Simulation summary

| Compound | System | Method | Remark | Result |
|---|---|---|---|---|
| gas-phase reaction TiCp2(NMe2)2 → TiCp2H(NMe2) + MeN=CH2 | - | transition-state theory on PBE0-D3(BJ) | not checked against measurements | log10 of the high-pressure rate constant in s⁻¹ (200 °C) -9.0; log10 of the high-pressure rate constant in s⁻¹ (300 °C) -5.2; log10 of the high-pressure rate constant in s⁻¹ (400 °C) -2.5 |
| clean (111) facet of Pt | reaction aniline → NHPh* + H* (by N-H scission), 1.07 nm² of surface per supercell | RPBE//r²SCAN+rVV10 | not checked against measurements; its electronic state is in doubt | reaction energy (from the separated reactants to the adsorbed products) 0.66 eV |
| a-Ga$_{2}$O$_{3}$ | O atom (bonded to 3 Ga; to 2 Ga without the defect; 2.63 Å from the defect) at interstitial H (charge -1; as H on metal; nearest metals Ga at 1.6 Å, Ga at 2.4 Å, Ga at 2.6 Å, Ga at 2.9 Å and Ga at 2.9 Å) | DFT (r2SCAN) | such values missed their lab check; a learned potential made the glass; the structure isn't a minimum in HSE06; usually not the lowest form at this charge | quadrupole coupling C_Q of ¹⁷O 6.11 MHz; field-gradient asymmetry η 0.76 |
| gaseous Al(SH) | name: (sulfanyl)aluminium | B2GP-PLYP-D3(BJ)//ωB97X-D3(BJ) | not checked against measurements; more diffuse functions might bind the anion more | adiabatic electron affinity 0.26 eV; anion vertical detachment energy 0.29 eV |
| bare (101) surface of anatase TiO$_{2}$ | N atom (in C6H18HfN3; bonded to 2 C and Hf, and to Ti of the surface; one of 2 alike) of the adsorbed product of the step Hf(NMe2)4 → Hf(NMe2)3* + NMe2*, adsorption density 0.86 nm⁻² | r²SCAN ΔSCF on r²SCAN+rVV10 geometries | its lab check passed, but had no case like this; the product may have lower forms | core-level N 1s binding energy (from the vacuum level of the adsorbate-free surface, calibrated to one measured line) 403.46 eV |
| argutite (germanium oxide) | vacancy-As pair (v$_{\mathrm{O}}$–As$_{\mathrm{Ge}}$), ground-state structure at each charge state q | DD-r²SCAN | the pair may not be bound; not checked against measurements | lowest principal value of the elastic dipole (positive if it expands the crystal) (charge +3, Fermi level at the valence band top) 2.3 eV; middle principal value of the elastic dipole (positive if it expands the crystal) (charge +3, Fermi level at the valence band top) 6.8 eV; highest principal value of the elastic dipole (positive if it expands the crystal) (charge +3, Fermi level at the valence band top) 13.1 eV |
| fluorine interstitial (F_i) in amorphous InGaZnO$_{4}$ | site where it relaxes to a fluoride ion in the -1 charge state, d(F–Ga) = 1.88 Å, d(F–In) = 2.49, 2.56 Å, E$_{F}$ = E$_{C}$, μ_F = ½E(F$_{2}$) | HISS | a learned potential made the glass; not checked against measurements; one site in one model | formation energy (charge -1) -3.50 eV |
| 3C-silicon carbide | N dopant on a C site (N$_{\mathrm{C}}$), net charge +1 per defect, number density 1 x 10^20/cm^3, scattering by free charge carriers excluded | PBEsol (partly with r²SCAN force constants) + T-matrix and Boltzmann transport | the same calculation in r2SCAN missed its lab check on dopants that give free carriers; the change in the bonds probably reaches beyond the atoms calculated | lattice thermal conductivity at 300 K (with only the defect's mass change) 481 W/(m K) |